First-principles data

## Na2PrSmSe4 (P2/m)
r2SCAN+rVV10 results
hole effective mass m_h* normal to the (001) plane: 0.74 m_0
hole eff. mass (a direction): 1.5 m_0
b-axis hole effective mass: 1.5 m_0

## C6H8Cl4N4Pd (No. 14)
r2SCAN+rVV10 results
hole effective mass at 3° from the a axis: 3.7 m_0
m_h* (3° from c*): 38 m_0
b-axis hole effective mass: 39 m_0

## SrB2Se4 (R-3)
r2SCAN+rVV10 results
ab-plane hole mass: 3.1 m_0
c-axis hole mass m_h,c: 0.96 m_0

## barium magnesium manganese oxide (BaMg30MnO32) (No. 123)
r2SCAN+U results
ab-plane hole mass: 23 m_0